Calculations on a Hf atom (bonded to 4 Br, and to 2 O of the surface) of intact adsorbed HfBr4 on hydroxylated monoclinic HfO2(-111), with 2.3 terminal OH and 2.3 bridging OH per nm² (coverage 0.76 per nm²) with r2SCAN on r2SCAN+rVV10 geometries (remark: at best metastable, as a reacted form is lower; a bond of the surface opens) yield a Bader charge of Hf (ground state) of 2.38 e, a Bader charge of Hf (with the core hole, counting its charge) of 2.33 e and an adsorbate's gain of Bader electrons with the core hole (which overstates the charge transfer) of 0.40.